Computed values

Crystal; Space group; Case; Functional; Remark; Result
NiCl adsorbed on Si-terminated NiSi2(111) precovered with 8.7 Cl per nm²; -; 1.15 nm² of surface per periodic cell; rev-vdW-DF2; "the surface itself rearranges; the layer rearranges into a higher form than its reference, and a lower one may exist"; "Bader charge on the adsorbate (net) -0.88 e; Δφ on adsorption -0.06 eV; highest harmonic vibrational frequency of the adsorbate 287 cm-1"
β-Si3N4(0001) slab capped with 6.0 NH2/nm² and 6.0 NH/nm²; -; "etch step (*N)2(*NH)SiF + HF(g) → (*N)2SiF2···*NH2 (HF adding across the Si-N back bond (to *NH); biaxially strained by +4%), computational cell spanning 1.62 nm² in the surface plane"; HSE06-D3(BJ)//r2SCAN+rVV10 with a ωB97M-V cluster correction; not checked against measurements; energy of adsorption before reaction (negative = favourable) -0.78 eV
Rh(CH2CHCH2)(CO)2 + In(CH3)3 → Rh(CH3)(CO)2 + In(CH2CHCH2)(CH3)2 TS (ligand exchange, gas phase); -; S = 0 pathway; ωB97X-D3(BJ); -; "d(In–C) of the forming bond 2.44 Å; Mayer bond order between the bond-forming In and C atoms 0.45"
parallel bilayer of GaSe-type AlS sliding from AbbA BccB to AbbA CaaC stacking; -; stacking written from the bottom layer up, anion sites capitalized; rev-vdW-DF2; not checked against measurements; "shear DW energy (FK model) 0.660 eV/nm; formation energy of a tensile domain wall within the FK model 1.072 eV/nm; FK-model width of a tensile domain boundary 7.16 nm"
the aqueous cleavage of the Si-H bond of SiH(SiH3)2-H (a cluster model of silicon) by HF; -; 2 further explicit waters, etchant at 1 mol/L, associative path; DLPNO-CCSD(T)/CBS//B3LYP-D4 plus ωB97M-V/SMD solvation; "this method missed its lab check; the change with temperature is unreliable"; decadic logarithm of the Eyring–Polanyi rate per bond in s⁻¹ at 80 °C with etchant at 1 mol dm⁻³ -8.4
Ti2AlN; P63/mmc; Ga on N's site; r²SCAN; not checked against measurements; E_sol(Ga) vs. bulk Ga and N2 7.18 eV
amorphous In-Zn-O with In:Zn = 1:1; -; "O atom (bonded to 3 In and 1 Zn; 1.84 Å from the defect) at interstitial H (charge -1; as a hydroxyl; nearest metals Zn at 2.5 Å, Zn at 2.7 Å, In at 2.8 Å, In at 2.8 Å and In at 3.0 Å)"; r²SCAN; "such values missed their lab check; a learned potential made the glass; it may ionize in a larger cell; metals trap two of the electrons, and in HSE06 such forms are almost never as stable as charge +1"; "electric quadrupole coupling constant C_Q of the O-17 nucleus -1.91 MHz; quadrupolar asymmetry 0.48"
unfunctionalized RuAl(110); -; ordered monolayer of the carboxylic acid C9H18O2 (R-COOH → RCOO* + ½ H2, R = octyl), coverage 5.32 molecules nm⁻², 2 per surface cell; r2SCAN+rVV10 on rev-vdW-DF2 geometries; "not checked against measurements; r2SCAN+rVV10's magnetism here may be an artefact"; "energy of reaction per attached molecule starting from the unfunctionalised substrate and the gas (negative if downhill) -2.06 eV; substrate work function before coating 4.81 eV"
the gas-phase protolysis SnCl4 + H2O2 → Sn(OOH)Cl3 + HCl; -; -; ωB97M-V//ωB97X-D3(BJ); this method missed its lab check on activation energies; enthalpy of the singlet transition state relative to the separated reactants at 298 K 63.9 kJ mol⁻¹
cubic indium phosphide; F-43m, cubic; In-site Ti (Ti_In), net spin moment: 0 μB for charge +1, 1 μB for charge 0; r2SCAN + one-dimensional multiphonon theory with HSE06 coupling; "depends on where the coupling is taken; such values missed their lab check badly, and real capture can be far faster"; hole trapping cross-section at 300 K, direct multiphonon mechanism, trap charge 0 before capture 7.6e-24 cm²
reconstructed bare monoclinic HfO2(001) with O then replaced by S at 11.4 per nm²; -; recoil ejection of HfS from the surface, HfS (bridging ligands included) given a 19.54 eV kick normal to and out of the surface, 2 Hf-O, 4 Hf-S and 2 S-Hf bonds to the surface, Hf lying 1.36 Å below the top atom, 1.06 nm² lateral cell, 0 K, one MD run; r2SCAN molecular dynamics; -; "change in HfS height from 0 to 13.79 fs 0.570 Å; change in HfS height from 0 to 25.1 fs 1.01 Å; change in HfS height from 0 to 39.41 fs 1.53 Å; change in HfS height from 0 to 54.77 fs 2.05 Å; change in HfS height from 0 to 70.55 fs 2.55 Å; change in HfS height from 0 to 86.11 fs 3.02 Å"
cation-codoped polar orthorhombic Hf0.5Zr0.5O2 containing Sc (12.5% of cation sites) and W (6.25% of cation sites); -; unstressed, one Hf13Zr13Sc4W2O64 SQS, uniform polarization inversion, SA-type oxygen displacement across the cation planes, Pbcm structure on the path; r²SCAN; not checked against measurements; "polarization reversal barrier 174.3 meV per formula unit; energy difference between the reversed and initial states at fixed dopant positions 0.8 meV per formula unit; half the switched polarization along c 72.9 μC cm⁻²"
magnesium oxide; Fm-3m, cubic; vacancy–Ga complex (V_O–Ga_Mg), minimum-energy configuration at every charge state; DD-r2SCAN; "the supercell may bias an open shell's anisotropy; not checked against measurements"; "P_min (q = 0), lowest principal value of the elastic dipole tensor P_ij (P > 0 for expansion) 5.1 eV; second-largest principal component of the elastic dipole tensor for charge state 0 (positive if the defect expands the lattice) 8.2 eV; largest eigenvalue of the defect force-dipole tensor at charge 0 (positive when the defect expands the lattice) 8.2 eV"
amorphous In-Zn-O with In:Zn = 1:2; -; O atom (bonded to 4 Zn at 1.90 to 1.98 Å), non-defective cell, melt-quench realization 5; r2SCAN with semicore states; "such values missed their lab check; a learned potential made the glass"; electric quadrupole coupling constant C_Q of the O-17 nucleus 1.92 MHz
H interstitial in amorphous In-Hf-O (In:Hf = 5:1); -; q = -1, H–In = 1.97 and 2.03 Å, nearest O at 2.55 Å from H; r²SCAN; "a learned potential made the glass; this method's wavenumbers just missed their lab check"; "harmonic ν_max of H 1101 cm-1; q_Bader(H) -0.49 e"
a-HfSiO4; -; reaction Hf-O + H2S → Hf-SH + H-O of one molecule with one Hf-O bond, at the saddle point for one 2.09 Å bond chosen for a low-lying saddle, Hf under attack bound to 6 O, departing O bound to 3 Hf at 97° and 151° from the bond; r2SCAN+rVV10; "a learned potential made the glass; other bonds change too; the attacked bond doesn't fully break"; "net atomic charge on the attacked Hf (Bader) 2.56 e; q_Bader(leaving O) -1.29 e; Bader charge of the sulfur from the molecule -0.45 e; Bader charge on the transferred H atom 0.40 e"
amorphous In2O3; -; O atom (neighbours In at 2.10 Å (which has 5 O), In at 2.16 Å (6 O), In at 2.19 Å (6 O)), quenched structure 2 without defects, reorganized into a lower-energy form, spectrum broadened by 1 eV, energy scale aligned using the measured ZnO peak; LAK with a full core hole on r2SCAN geometries; "not checked against measurements; a learned potential made the glass"; "O K-edge absorption intensity at the top of peak 1 of 2 (as a cross section) 0.71 Mb; O K-edge XAS intensity at the top of peak 2 of 2 (as a cross section) 0.88 Mb"
pre-reaction complex of the gas-phase ligand exchange Mo(CH2CHCH2)4 + Al(CH3)3 → Mo(CH2CHCH2)3(CH3) + Al(CH2CHCH2)(CH3)2; -; singlet state; ωB97X-D3(BJ); -; "scissile Mo–C bond distance 2.27 Å; MBO of the Mo–C bond that breaks in the reaction 1.77; scissile Al–C bond distance 1.97 Å; MBO of the Al–C bond that breaks in the reaction 1.06; separation of the molybdenum and carbon atoms between which the reaction forms a bond 5.21 Å; bond order (Mayer) of the Mo–C bond formed on going from reactants to products 0.00"
OH-terminated α-Al2O3(0001) with 15.3 bridging OH nm⁻²; -; "band of the Al-O stretch of OH bonded to two Al (mixed with the bend of OH bonded to two Al; 2 modes per cell) at the reacting site after the step Ru(dmbd)(CO)3 → Ru(dmbd)(CO)2* + CO (dmbd = 2,3-dimethylbutadiene), cell covering 1.4 square nanometres"; r2SCAN+rVV10; "not checked against measurements; the product may have lower forms; less sure, as it couples to atoms that were held"; infrared intensity per cell for polarization perpendicular to the surface 51 km/mol
F-terminated m-ZrO2(-111) (18.0 F nm⁻²); -; "reaction ZrBr* + F* + SiBr4(g) → ZrBr2* + SiFBr3(g) at a top Zr atom (originally bonded to 6 F; already out on the surface, 6.4 Å from its lattice site), reconstructed surface, 1.33 nm² cell"; r2SCAN+rVV10; "not checked against measurements; the surface has many rebuilt forms, and lower ones may exist; the surface is metastable, as it has a lower form"; ΔE of ligand uptake -0.31 eV
an O vacancy near the interface of SiO2 on Si(001) (model 2); -; 5.2 Å into the amorphous SiO2 from interface 1; TASK; "one site in one model; shallow levels aren't counted"; q for all E_F within the Si band gap 0.00 e
hydroxylated α-cristobalite SiO2(101) (single silanols, 4.9 OH/nm²); -; "reaction O-AlEt(OH)* + H2O → O-Al(OH)2* + C2H6 (co-reactant's ligand exchange; following O-H* + AlEt3 → O-AlEt2* + C2H6 and then O-AlEt2* + H2O → O-AlEt(OH)* + C2H6; the grafted Al is bonded to one O and one OH of the surface), calculated in a cell of 1.63 square nanometers"; r2SCAN+rVV10; -; "ZPE contribution to E_a (from the adsorbed state) -0.14 eV; ΔZPE (separated reactants → transition state) -0.02 eV; zero-point energy correction to the reaction energy (separated reactants to separated products) 0.06 eV"
the reaction COOH* → COH* + O* on Ir(100); -; -; harmonic transition-state theory on optB88-vdW//rev-vdW-DF2; the same calculation in rev-vdW-DF2 missed its lab check on barriers; "log10 k_fwd (s⁻¹) at 200 °C 4.3; log10 k_fwd (s⁻¹) at 300 °C 5.8; log10 k_fwd (s⁻¹) at 400 °C 6.8; log10 of the reverse reaction rate per site in s⁻¹ at unit coverages and 300 °C 7.1"
antipolar orthorhombic (Pbca) Hf0.5Zr0.5O2 with La on 3.12% of the cation sites, Gd on 3.12% of the cation sites and compensating vacancies on 1.56% of the O sites; -; stress-free, one quasi-random Hf15Zr15LaGdO63 cell; LDA; "not checked against measurements; 4f levels left out"; calculated E_g (counting any defect levels) 3.7 eV